Computed values

Q: What does DFT-r2SCAN give for a Zn atom (bonded to 4 O; 3.77 Å from the defect) at interstitial H (charge -1; as a hydroxyl; nearest metals Zn at 2.3 Å, In at 2.5 Å, In at 2.6 Å, In at 3.0 Å and Ga at 3.5 Å) in amorphous InGaZnO4 with a low mass density of 5.53 g cm⁻³ (remark: not checked against measurements; a learned potential made the glass; metals trap two of the electrons, and in HSE06 such forms are almost never as stable as charge +1; includes a lasting rearrangement of the glass; without the cell's charged background, about 0.2 eV higher per unit of positive charge; with the core hole its sign may differ)?
A: The initial-state Zn 1s binding-energy shift (relative to its element's mean in the defect-free film) is -0.03 eV and the initial-state Zn 1s binding-energy shift (relative to the same atom without the defect) is -0.29 eV.

Task: estimate the DFT-r2SCAN result for a Zn atom (bonded to 4 O; 1.86 Å from the defect) at an O vacancy (charge +2; the missing O was bonded to 2 In and 2 Zn; nearest metals Zn at 1.9 Å, In at 2.2 Å, In at 2.3 Å, Zn at 2.5 Å and In at 3.6 Å) in amorphous In-Ga-Zn oxide (In:Ga:Zn = 3:1:2) (remark: not checked against measurements; a learned potential made the glass; without the cell's charged background, about 0.2 eV higher per unit of positive charge; with the core hole its sign may differ).
Answer: initial-state Zn 1s binding-energy shift (relative to its element's mean in the defect-free film) 0.34 eV and initial-state Zn 1s binding-energy shift (relative to the same atom without the defect) 0.27 eV

Task: estimate the DFT-r2SCAN result for a Zn atom (neighbours O at 2.04, 2.07, 2.23, 2.29 and 2.39 Å; H at 1.71 Å; nearest metal Zn at 2.74 Å; 1.71 Å from the defect) at an O vacancy holding two H (charge 0; as two H on metals; the missing O was bonded to 2 In and 2 Zn; nearest metals Zn at 1.9 Å, In at 2.1 Å, In at 2.2 Å, Zn at 3.0 Å and Zn at 3.3 Å) in a-In-Zn-O (cation ratio In:Zn = 1:2) (remark: not checked against measurements; a learned potential made the glass; with the core hole its sign may differ).
Answer: initial-state Zn 1s binding-energy shift (relative to its element's mean in the defect-free film) -0.12 eV and initial-state Zn 1s binding-energy shift (relative to the same atom without the defect) -0.09 eV

Task: estimate the DFT-r2SCAN result for a Zn atom (bonded to 4 O; 2.50 Å from the defect) at an O vacancy holding one H (charge -1; as H on metal; the missing O was bonded to 1 In and 3 Zn; nearest metals Zn at 1.5 Å, Zn at 2.0 Å, Zn at 2.1 Å, In at 2.1 Å and In at 3.5 Å) in a-In-Zn-O (cation ratio In:Zn = 1:3) (remark: not checked against measurements; a learned potential made the glass; it may ionize in a larger cell; metals trap two of the electrons, and in HSE06 such forms are almost never as stable as charge +1; without the cell's charged background, about 0.2 eV higher per unit of positive charge; with the core hole its sign may differ).
Answer: initial-state Zn 1s binding-energy shift (relative to its element's mean in the defect-free film) -0.04 eV and initial-state Zn 1s binding-energy shift (relative to the same atom without the defect) -0.09 eV

Q: What does DFT-r2SCAN give for a Zn atom (bonded to 5 O; to 4 O without the defect; 2.67 Å from the defect) at interstitial H (charge -1; as a hydroxyl; nearest metals Ga at 2.4 Å, Zn at 2.7 Å, Ga at 2.9 Å, In at 3.1 Å and In at 3.2 Å) in amorphous oxide with a metal composition of In:Ga:Zn = 1:3:2 (remark: not checked against measurements; a learned potential made the glass; metals trap two of the electrons, and in HSE06 such forms are almost never as stable as charge +1; includes a lasting rearrangement of the glass; without the cell's charged background, about 0.2 eV higher per unit of positive charge; with the core hole its sign may differ)?
A: The initial-state Zn 1s binding-energy shift (relative to its element's mean in the defect-free film) is -0.52 eV and the initial-state Zn 1s binding-energy shift (relative to the same atom without the defect) is -0.46 eV.

Task: estimate the DFT-r2SCAN result for a Zn atom (bonded to 4 O; 3.50 Å from the defect) at interstitial H (charge -1; as a hydroxyl; nearest metals Zn at 2.7 Å, In at 2.7 Å, In at 2.8 Å, Zn at 2.8 Å and In at 3.0 Å) in a-In-Zn-O (cation ratio In:Zn = 1:1) (remark: not checked against measurements; a learned potential made the glass; it may ionize in a larger cell; metals trap two of the electrons, and in HSE06 such forms are almost never as stable as charge +1; includes a lasting rearrangement of the glass; without the cell's charged background, about 0.2 eV higher per unit of positive charge; with the core hole its sign may differ).
Answer: initial-state Zn 1s binding-energy shift (relative to its element's mean in the defect-free film) 0.31 eV and initial-state Zn 1s binding-energy shift (relative to the same atom without the defect) 0.27 eV

Task: estimate the DFT-r2SCAN result for a Zn atom (bonded to 4 O and 1 H; to 4 O without the defect; 1.88 Å from the defect) at an O vacancy holding one H (charge -1; as H on metal; the missing O was bonded to 3 In and 1 Zn; nearest metals In at 2.0 Å, In at 2.1 Å, Zn at 2.3 Å, In at 2.5 Å and Zn at 3.3 Å) in amorphous oxide with a metal composition of In:Ga:Zn = 2:1:1 (remark: not checked against measurements; a learned potential made the glass; it may ionize in a larger cell; metals trap two of the electrons, and in HSE06 such forms are almost never as stable as charge +1; includes a lasting rearrangement of the glass; without the cell's charged background, about 0.2 eV higher per unit of positive charge; with the core hole its sign may differ).
Answer: initial-state Zn 1s binding-energy shift (relative to its element's mean in the defect-free film) 0.50 eV and initial-state Zn 1s binding-energy shift (relative to the same atom without the defect) 0.28 eV

Q: What does DFT-r2SCAN give for a Zn atom (bonded to 3 O; to 4 O without the defect; 2.25 Å from the defect) at an O vacancy (charge 0; the missing O was bonded to 3 In; nearest metals In at 2.0 Å, Zn at 2.2 Å, In at 2.4 Å, In at 2.5 Å and In at 2.9 Å) in amorphous In-Ga-Zn oxide (In:Ga:Zn = 5:1:3) (remark: not checked against measurements; a learned potential made the glass; the structure isn't a minimum in HSE06; it may ionize in a larger cell; with the core hole its sign may differ)?
A: The initial-state Zn 1s binding-energy shift (relative to its element's mean in the defect-free film) is 0.69 eV and the initial-state Zn 1s binding-energy shift (relative to the same atom without the defect) is 0.63 eV.

Task: estimate the DFT-r2SCAN result for a Zn atom (bonded to 4 O; 3.71 Å from the defect) at an O vacancy (charge +2; the missing O was bonded to 2 Ga and 2 Zn; nearest metals Zn at 2.4 Å, Ga at 2.4 Å, Zn at 2.5 Å, Ga at 3.0 Å and Zn at 3.1 Å) in amorphous In-Ga-Zn oxide (In:Ga:Zn = 1:3:6) (remark: not checked against measurements; a learned potential made the glass; without the cell's charged background, about 0.2 eV higher per unit of positive charge; with the core hole its sign may differ).
Answer: initial-state Zn 1s binding-energy shift (relative to its element's mean in the defect-free film) -0.32 eV and initial-state Zn 1s binding-energy shift (relative to the same atom without the defect) -0.04 eV

Task: estimate the DFT-r2SCAN result for a Zn atom (bonded to 4 O; 2.55 Å from the defect) at interstitial H (charge +1; as a hydroxyl; nearest metals Zn at 2.3 Å, Ga at 2.5 Å, Zn at 2.5 Å, In at 2.6 Å and Zn at 2.9 Å) in amorphous oxide with a metal composition of In:Ga:Zn = 1:1:4 (remark: not checked against measurements; a learned potential made the glass; includes a lasting rearrangement of the glass; without the cell's charged background, about 0.2 eV higher per unit of positive charge; with the core hole its sign may differ).
Answer: initial-state Zn 1s binding-energy shift (relative to its element's mean in the defect-free film) -0.18 eV and initial-state Zn 1s binding-energy shift (relative to the same atom without the defect) 0.19 eV

Q: What does DFT-r2SCAN give for a Zn atom (bonded to 4 O and 1 H; to 5 O without the defect; 1.85 Å from the defect) at an O vacancy holding one H (charge +1; as H on metal; the missing O was bonded to 2 Ga and 1 Zn; nearest metals Ga at 1.8 Å, Zn at 1.9 Å, Zn at 2.5 Å, Ga at 3.2 Å and Zn at 3.6 Å) in amorphous Ga-Zn oxide (Ga:Zn = 1:2) (remark: not checked against measurements; a learned potential made the glass; includes a lasting rearrangement of the glass; without the cell's charged background, about 0.2 eV higher per unit of positive charge; with the core hole its sign may differ)?
A: The initial-state Zn 1s binding-energy shift (relative to its element's mean in the defect-free film) is 0.70 eV and the initial-state Zn 1s binding-energy shift (relative to the same atom without the defect) is 0.70 eV.

Q: What does DFT-r2SCAN give for a Zn atom (bonded to 5 O; 3.62 Å from the defect) at an O vacancy holding one H (charge -1; as H on metal; the missing O was bonded to 4 Zn; nearest metals Zn at 1.7 Å, Zn at 2.1 Å, Zn at 2.2 Å, Zn at 2.7 Å and Ga at 3.1 Å) in amorphous Ga-Zn oxide (Ga:Zn = 1:5) (remark: not checked against measurements; a learned potential made the glass; it may ionize in a larger cell; metals trap two of the electrons, and in HSE06 such forms are almost never as stable as charge +1; without the cell's charged background, about 0.2 eV higher per unit of positive charge; with the core hole its sign may differ)?
A: The initial-state Zn 1s binding-energy shift (relative to its element's mean in the defect-free film) is -0.18 eV and the initial-state Zn 1s binding-energy shift (relative to the same atom without the defect) is -0.05 eV.